First-principles data

hybrid DFT (HSE06) run on GeSc2Se2Te2 [C2] (remark: doubtful: it includes the strain energy of another functional's geometry) finished: ΔE relative to the Imm2 configuration = -6.636 meV/atom
MACE-MPA-0 (machine-learned potential) run on AlGa2N3 [Cc] finished: ΔE relative to the Imm2 configuration = -0.203 meV/atom
DFT (PBE) run on SnTiPbBaO6 [Aem2] finished: ΔE relative to the Imm2 configuration = 1.628 meV/atom
HSEsol run on Zn2MgS3 [Cc] (remark: doubtful: it includes the strain energy of another functional's geometry) finished: ΔE relative to the Imm2 configuration = -0.299 meV/atom
DFT (PBE) run on AlGa2Sb3 [Cm] finished: ΔE relative to the Imm2 configuration = -0.249 meV/atom
DFT (PBEsol) run on SnGe2SiO8 [Pmm2] finished: ΔE relative to the Imm2 configuration = 1.584 meV/atom
r²SCAN+rVV10 run on Al3P2As [Cm] (remark: doubtful: it includes the strain energy of another functional's geometry) finished: ΔE relative to the Imm2 configuration = 1.721 meV/atom
PBE+D3(BJ) run on Ga2AlAs3 [Cc] (remark: doubtful: it includes the strain energy of another functional's geometry) finished: ΔE relative to the Imm2 configuration = 0.002 meV/atom